{"formula": "In4GaSb4As", "sg": "Imm2", "xc": "DFT (PBEsol)", "ΔH_mix relative to In4GaAs5 (Imm2) and In4GaSb5 (Imm2) [meV/atom]": 18.49}